PBEsol gives Al substituting for Co at the Σ3 (112)[1-10] symmetric tilt grain boundary in fluorite CoSi2 (one solute atom per 1.04 nm²) (remark: not checked against measurements; the fracture surfaces are metastable) a Rice-Wang change in the work of separation per solute atom (negative if embrittling) (solute at its most stable site on either fracture surface) of -2.15 eV. LAK on r2SCAN geometries predicts that an O atom (neighbours Ga at 1.81 Å (which has 3 O), In at 2.09 Å (6 O), In at 2.09 Å (5 O); 2.91 Å from the defect) at an O vacancy (charge +1; the missing O was bonded to 1 In, 1 Ga and 1 Zn; nearest metals Ga at 1.9 Å, In at 2.1 Å, Zn at 2.1 Å, Zn at 3.4 Å and Ga at 3.5 Å) in amorphous 1:2:1 indium-gallium-zinc oxide (remark: a learned potential made the glass; this form is never the stable one in HSE06) has a net s spin on the atom (in its PAW sphere) of 0.003 electrons and a net p spin on the atom (in its PAW sphere) of 0.041 electrons.